Within HSE06 hybrid DFT, CuB₃SeS₃ (No. 71) is found to have a calculated band-gap energy of 1.8 eV.